Calculated properties

r2SCAN meta-GGA gives tetragonal Mg4HfAg5(101) [P4/mmm] (9.4 Å thick) a workfunction of 3.7 eV.
N12 predicts that a neutral Sc-on-Ni antisite in orthorhombic ScNiAlO4 [Imma] (28-site supercell) (remark: not the ground state) has a total magnetic moment per cell of 4.996 μ_B and a largest atomic spin magnetic moment of 1.411 μ_B.
HSE06 hybrid DFT predicts that a neutral In-on-Ca antisite in rhombohedral CaIn2TiO6 [R3] (40-site supercell, all Δμ = 0 relative to the elemental phases) (remark: doubtful: it includes the strain energy of another functional's geometry) has a formation energy E_f of 4.8 eV.
rVV10 predicts that a sheet of Nb2WS5Se [Cm] (1 layer) has a cleaving energy of 0.5 J m⁻².